Calculations on a (001)-oriented alpha-tungsten monoboride surface (slab: large) with RPBE yield a RPBE adsorption energy of H of -0.41 eV, an adsorption energy of OH calculated with the RPBE functional of -0.219 eV and a H adsorption energy minus OH adsorption energy (RPBE) of -0.19 eV.
With RPBE, we obtain for a (130)-oriented PdZnIn surface [Cmcm] (remark: relaxed again to a volume 9% larger than its try's) a RPBE adsorption energy of H of 0.15 eV, an adsorption energy of OH calculated with the RPBE functional of 0.05 eV and a H adsorption energy minus OH adsorption energy (RPBE) of 0.10 eV.